First-principles data

PBEsol (partly with r²SCAN force constants) + T-matrix and Boltzmann transport predicts that B on O's site in wurtzite ZnO [P63mc] (charge +3, B relaxed off the site, like an interstitial beside a vacancy, no free-carrier scattering, 1e20 defects/cm³) (remark: the same calculation in r2SCAN missed its lab check on dopants that give free carriers; the defect's scattering is probably a little low; from a small supercell, whose images affect the defect strongly; the force constants are rough) has a ⟨τ_ph-def⁻¹⟩ at 1.5 THz of 83 ns⁻¹, a ⟨τ_ph-def⁻¹⟩ at 2 THz of 130 ns⁻¹, a ⟨τ_ph-def⁻¹⟩ at 3 THz of 160 ns⁻¹ and a ⟨τ_ph-def⁻¹⟩ at 4 THz of 160 ns⁻¹.
r²SCAN + T-matrix and Boltzmann transport gives interstitial Al in beta-Ga2O3 [C2/m] (charge +3, no free-carrier scattering, 1e20 defects/cm³) (remark: this method missed its lab check on dopants that give free carriers; the defect's scattering is probably a little low; the longest shear waves are probably too slow) a ⟨τ_ph-def⁻¹⟩ at 1 THz of 1.5 ns⁻¹.